DFT-PBE gives sulvanite-type copper tantalum selenide [P-43m] (-0.5% strain applied along the [111] axis) a strain energy of 0.057 meV/atom. SevenNet-l3i5 (machine-learned potential) gives Pd3Rh [Pm-3m] an average volume per atom of 15.1 Å³/atom. DFT-PBE gives a 2D form of HfPtSSe3 (isotropic in-plane strain of +3%) (remark: doubtful) a CBM depth below vacuum of 4.84 eV. DFT (r2SCAN) gives macedonite (lead titanate) a static εr of 39.8. In the lab, it shows a static permittivity of 200 (tetragonal perovskite, 298 K). PET-OMat-S (machine-learned potential) gives TaWMoP3 [Amm2] an average volume per atom of 15.0 Å³/atom. PBE0@PBE predicts that Ga6PAs5 [P3m1] (+1.2% (10-10) biaxial strain) has a calculated min. direct gap of 1.792 eV. MS2 gives niobium phosphide [I4_1md] (+1% (001) biaxial strain) an average volume per atom of 16.0 Å³/atom. EAM (force field) predicts that Au2PdAg [F-43m] has an average volume per atom of 16.5 Å³/atom. DFT-PBEsol predicts that Ga5P3As2 [Imm2] has a longitudinal sound velocity vl (polycrystalline) of 5.552 km/s, a transverse acoustic velocity vT in polycrystalline form of 3.243 km/s and a θD from elastic constants of 387.6 K. PET-OMAD-S (machine-learned potential) gives rock-salt PbSe [Fm-3m] (+2% biaxial strain in the (111) plane) a frequency of the lowest Γ-point optical mode (negative values denote imaginary frequencies) of 36.86 cm-1. DFT-PBE gives nickel germanide [P6_3/mmc] a density of electronic states g(E) within roughly 0.2 eV on either side of the Fermi level of 0.508 states/eV per atom, a Fermi-surface average of vF of 6.602 10⁵ m/s, a VRH shear modulus G of 47.53 GPa, a Young's modulus (Voigt–Reuss–Hill average) of 127.8 GPa and a ΔE relative to Pm-3m of -207.8 meV/atom. DFT-PBEsol gives Hf2ZrO6 [P-3m1] a lattice constant a of 3.570 Å, a unit cell dimension c of 8.746 Å, a density of 9.361 g/cm3 and an average nearest-neighbour interatomic distance of 2.184 Å.